First-principles data

## As2BiSn [R-3m]
r2SCAN+rVV10 results
absorption of a small sphere in water (400 to 700 nm): 4.3 μm²/μm³
absorption of a small sphere in water (700 to 1350 nm): 1.6 μm²/μm³

## F5GaSi [Immm]
r2SCAN results
electron density of states mass: 6.9 m_e
effective density of conduction states at 300 K: 4.6e+20 per cm³
distance to the next conduction band: 2.47 eV
hole mass: 2.4 m_e
hole density of states mass: 9.2 m_e
effective density of valence states at 300 K: 7e+20 per cm³

## LaRuAs2 [I4/mmm]
r2SCAN results
interband ε2 (0.5 eV): 29
interband ε2 (0.75 eV): 33
interband ε2 (1 eV): 28
interband ε2 (1.25 eV): 23
interband ε2 (1.5 eV): 25
interband ε2 (2 eV): 17

## ordered LiMg0.5Zn0.5PdGa [P-4m2]
r2SCAN results
resistivity times mean free path along worst axis: 11.0 ×10⁻¹⁶ Ω m²

## IrMn2RuSi2Ti2 [P-4m2]
r2SCAN results
colour CIELAB (L*): 79
colour CIELAB (a*): -2
colour CIELAB (b*): 0.00
colour CIELAB (C*): 2

## C10H16Cl4CoN6O2 [C2/c]
r2SCAN+rVV10 results
volume: 10 Å³ per atom

## Zr5AgGe3 [P63/mcm]
r2SCAN results
interband ε2 (3 eV): 13
interband ε2 (5 eV): 13

## Br2NaTl [R-3m]
r2SCAN+rVV10 results
mean Bader basin volume (Na): 9.7 Å³
mean Bader basin volume (Tl): 31.9 Å³
mean Bader basin volume (Br): 40.1 Å³

## In3IrSr2 [P6_3/mmc]
r2SCAN results
unscreened plasma energy of free electrons: 3.40 eV
least unscreened plasma energy over polarisations: 2.79 eV
lowest plasmon: 11.80 eV
sunlight absorbed by an opaque piece: 46 %
daylight through a 10 nm film: 24 %
width of hyperbolic range: 0.00 eV

## TaPdAl2 [P4/mmm]
r2SCAN results
states at the Fermi level per eV per atom of its element (Ta 5d): 0.79
states at the Fermi level per eV per atom of its element (Pd 4d): 0.16
states at the Fermi level per eV per atom of its element (Al 3p): 0.19

## CsRbUO4 [I4mm]
r2SCAN shifted to the HSE06 gap + spin-orbit coupling results
onset of direct absorption at 1 per μm: 3.83 eV
computed onset above band gap: 0.64 eV
onset of direct absorption at 10 per μm: 4.43 eV
direct absorption at 589 nm: 0.00 per μm
efficiency of an ideal solar cell 0.5 μm thick by direct absorption: 0.4 %

## KInF3 [C2/m]
r2SCAN results
field gradient Vzz (K): 2.33 ×10²¹ V/m²
field gradient's asymmetry (K): 0.14
quadrupole coupling size (K): 3.39 MHz
highest NQR line (K): 1.70 MHz
field gradient Vzz (In): -19.0 ×10²¹ V/m²
field gradient's asymmetry (In): 0.13